With LDA, we obtain for ordered Sn0.25Si0.75 in Fmm2 (shear strain of +1.8% between the [100] and [001] directions) a lowest optical-branch frequency at the BZ center (negative for an imaginary mode) of 98.42 cm-1. With SevenNet-l3i5 (machine-learned potential), we obtain for LiRu2Tl in I4/mmm a lowest optical-branch frequency at the BZ center (negative for an imaginary mode) of -53.79 cm-1. With PBE, we obtain for Na2PtO2 in Immm ((001)-plane biaxial strain: +2.4%, cell clamped out of plane) a lowest optical-branch frequency at the BZ center (negative for an imaginary mode) of 115.3 cm-1. Calculations on Ga5AlP4As2 in Cm with PET-OMat-S+D3(BJ) (machine-learned potential) yield a lowest optical-branch frequency at the BZ center (negative for an imaginary mode) of 61.38 cm-1. With PET-OMat-S (machine-learned potential), we obtain for ordered Si2.5Ge0.5C2 in Imm2 a lowest optical-branch frequency at the BZ center (negative for an imaginary mode) of 127.2 cm-1. Calculations on SiGe5 in I-4m2 (at 1.5 GPa) with PBEsol yield a lowest optical-branch frequency at the BZ center (negative for an imaginary mode) of 68.99 cm-1. With PET-OMat-S (machine-learned potential), we obtain for Nb2ZrGeO8 in Pmm2 a lowest optical-branch frequency at the BZ center (negative for an imaginary mode) of -120.6 cm-1. Calculations on hafnium(IV) silicate in Cmmm (shear strain of +1.5% between the [010] and [100] directions) with PBEsol yield a lowest optical-branch frequency at the BZ center (negative for an imaginary mode) of 142.7 cm-1 and a one-third of the trace of the high-frequency dielectric tensor of 4.321. Experiment gives unstrained HfSiO4 (phase not stated) an electronic permittivity of 3.8. With LDA, we obtain for ordered TiSi0.5Ge0.5 in C2/m a lowest optical-branch frequency at the BZ center (negative for an imaginary mode) of 39.68 cm-1. With SevenNet-0 (machine-learned potential), we obtain for Lu2ScAlO6 in I4/m a lowest optical-branch frequency at the BZ center (negative for an imaginary mode) of -238.5 cm-1. With PET-MAD-S 1.6 (machine-learned potential), we obtain for ScTaP2 in P-3m1 a lowest optical-branch frequency at the BZ center (negative for an imaginary mode) of 104.7 cm-1. With PET-MAD-S 1.6 (machine-learned potential), we obtain for beryllium in P63/mmc ((0001)-plane biaxial strain: +1.6%, cell clamped out of plane) a lowest optical-branch frequency at the BZ center (negative for an imaginary mode) of 459.4 cm-1. Calculations on CuAlF4 in Cmmm (P = 1 GPa) with PBE+D3(BJ) yield a lowest optical-branch frequency at the BZ center (negative for an imaginary mode) of -42.91 cm-1. With PET-OMat-S (machine-learned potential), we obtain for MgMnTe2 in P3m1 a lowest optical-branch frequency at the BZ center (negative for an imaginary mode) of 20.55 cm-1. With SevenNet-l3i5 (machine-learned potential), we obtain for AgTiS2 in R3m a lowest optical-branch frequency at the BZ center (negative for an imaginary mode) of 10.98 cm-1. With PET-OMat-S (machine-learned potential), we obtain for MnFePdNi5 in Pmm2 a lowest optical-branch frequency at the BZ center (negative for an imaginary mode) of 130.6 cm-1.